First-principles data

## Zn2Cl3Br in Pmm2, Se substituting for Cl (site 3 of 3), 1 in 12
rVV10 results
net spin moment of the cell: 1 μB
largest spin moment on one atom: 0.512 μB